Computed values

| Formula | Symmetry | System | Theory | Result |
|---|---|---|---|---|
| orthorhombic intermetallic Zr6Cr3Ir2Au | #65 | - | PBEsol | lowest zone-centre optic mode frequency (negative when imaginary) 67.23 cm⁻¹ |
| monoclinic Ba2Sn3O8 (barium tin oxide) | #12 | (001) in-plane biaxial strain of +0.75% | SevenNet-l3i5 (machine-learned potential) | ΔE vs. the undeformed cell 0.673 meV/atom; average in-plane stress (σ_xx + σ_yy)/2 (tensile > 0) 0.846 GPa |